r²SCAN predicts that the 151Eu Mössbauer parameters of LiEu2RuO6 [No. 14] has an isomer shift (IS) at the Eu site relative to EuF3 of 0.3 mm/s.
r²SCAN gives the 151Eu Mössbauer parameters of Na2EuF6 [No. 38] an isomer shift (IS) at the Eu site relative to EuF3 of 8.0 mm/s.